DFT results

| Crystal | Case | Functional | Remark | non-dissociative adsorption energy (negative if bound) [eV] |
|---|---|---|---|---|
| non-crystalline Al₂O₃ with an areal fluorine density of 7.2 atoms nm⁻² | tricarbonyl(2,3-dimethylbutadiene)ruthenium adsorbed, 1.11 nm² cell | optB88-vdW//r2SCAN+rVV10 | not checked against measurements; one patch of a glass that a learned potential made; the slab has a lower form | -1.35 |